Computed values

[r²SCAN] MgTcGe4 (#140): shear modulus = 67 GPa, Young's modulus = 162 GPa
[r2SCAN+rVV10] hafnium fluoride (HfF4) (#139): shear modulus = 46 GPa, Young's modulus = 114 GPa
[PBE] rhenium(IV) oxide (ReO2) (#225): shear modulus = 136 GPa, Young's modulus = 356 GPa
[r²SCAN] NiBe2 (Fd-3m): shear modulus = 119.5 GPa, Young's modulus = 291 GPa
[PBE] γ-phosphorus(V) nitride: shear modulus = 111 GPa, Young's modulus = 258 GPa
[r²SCAN] LaPt2Au3 (#191), no spin: shear modulus = 49 GPa, Young's modulus = 131 GPa
[r²SCAN] L10 TiGa: shear modulus = 81 GPa, Young's modulus = 201 GPa
[r2SCAN+rVV10] Na2SrCdAs2 (#26): shear modulus = 22 GPa, Young's modulus = 55 GPa
[PBE] NaOCN (P31): shear modulus = 3 GPa, Young's modulus = 10 GPa
[r2SCAN+rVV10] CsCd4As3 (#166): shear modulus = 21.3 GPa, Young's modulus = 54.5 GPa
[r2SCAN+rVV10] LiTlPo (#186): shear modulus = 13 GPa, Young's modulus = 34 GPa
[r²SCAN] cubic perovskite lanthanum manganese oxide: shear modulus = 96 GPa, Young's modulus = 248 GPa
[PBE] marcasite-type RuP2 (Pnnm): shear modulus = 138.9 GPa, Young's modulus = 335 GPa
[r2SCAN+rVV10] CsCoO2 (#63): shear modulus = 14 GPa, Young's modulus = 38 GPa
[r²SCAN] CaAl2Si2-type BaMg2As2 (#164): shear modulus = 37 GPa, Young's modulus = 88 GPa
[r²SCAN] Li4PdZnGe2 (#115): shear modulus = 41 GPa, Young's modulus = 102 GPa
[r²SCAN] RbAlF4 (P4/mbm): shear modulus = 37 GPa, Young's modulus = 89 GPa
[r²SCAN] PbF4 (I41/amd): shear modulus = 29 GPa, Young's modulus = 74 GPa
[r²SCAN] CsPt2Ga2 (#139): shear modulus = 6 GPa, Young's modulus = 16 GPa
[r2SCAN+rVV10] Li4NCl (R-3m): shear modulus = 34 GPa, Young's modulus = 81 GPa
[r²SCAN] Y2Au4InSn (R-3m): shear modulus = 21 GPa, Young's modulus = 59 GPa
[r²SCAN] Ta4GaC3 (#194), no spin: shear modulus = 155 GPa, Young's modulus = 387 GPa
[r²SCAN] TiMo3N3 (#221): shear modulus = 166.6 GPa, Young's modulus = 428 GPa
[PBE] Ta2Ni (#70): shear modulus = 75.6 GPa, Young's modulus = 203 GPa
[r²SCAN] LaGa2 (P6/mmm): shear modulus = 58 GPa, Young's modulus = 137 GPa
[r²SCAN] PtAu7In2 (#38), no spin: shear modulus = 18 GPa, Young's modulus = 53 GPa
[PBE] tetragonal TiRh: shear modulus = 50 GPa, Young's modulus = 138 GPa
[r²SCAN] Li3Sc3Nb2C4 (#166): shear modulus = 37 GPa, Young's modulus = 92 GPa
[r²SCAN] magnesium metavanadate (MgV2O6) (#5): shear modulus = 6.5 GPa, Young's modulus = 15 GPa
[PBE] ErMg3 (#225): shear modulus = 24 GPa, Young's modulus = 60 GPa
[r²SCAN] Lu3AgN (#221): shear modulus = 59 GPa, Young's modulus = 149 GPa
[r²SCAN] KAuSe2 (#127): shear modulus = 12 GPa, Young's modulus = 31 GPa